First-principles data

Zr2Ti3NbN6 [Pm], neutral vacant Zr site (site 2 of 2), 24-atom cell by OFR2 => near-Fermi-level density of states (DOS, window half-width ≈ 0.4 eV) 0.365 states/eV per atom
orthorhombic MnAl6, Si dopant on an Al site (site 2 of 3), 8.33% Si by r²SCAN => near-Fermi-level density of states (DOS, window half-width ≈ 0.4 eV) 0.323 states/eV per atom
Sr5Ga9 [C2/m] by r2SCAN+rVV10 => near-Fermi-level density of states (DOS, window half-width ≈ 0.4 eV) 0.336 states/eV per atom
Hf2WCr3 [R-3m], Zr dopant on a Hf site, 25% Zr by HSE06 => near-Fermi-level density of states (DOS, window half-width ≈ 0.4 eV) 0.440 states/eV per atom
TiAs [Cmcm] by BEEF-vdW => near-Fermi-level density of states (DOS, window half-width ≈ 0.4 eV) 0.564 states/eV per atom
Si4C [Imm2] by PBEsol (remark: doubtful: it relaxed to a cell whose proportions differ from the given one's by over 8%) => near-Fermi-level density of states (DOS, window half-width ≈ 0.4 eV) 0.096 states/eV per atom
Fe6GaSi [P4/mmm] by EV93 => near-Fermi-level density of states (DOS, window half-width ≈ 0.4 eV) 0.814 states/eV per atom, spin polarization around the Fermi energy -24.64 %, highest spin magnetic moment among all atomic sites 2.539 Bohr magnetons
CoNiGe4 [Fmmm] by r²SCAN => near-Fermi-level density of states (DOS, window half-width ≈ 0.4 eV) 0.366 states/eV per atom